{"formula": "rhombohedral CdGeBr6", "sg": "R-3", "xc": "BEEF-vdW", "V/N [Å3/atom]": 30.6}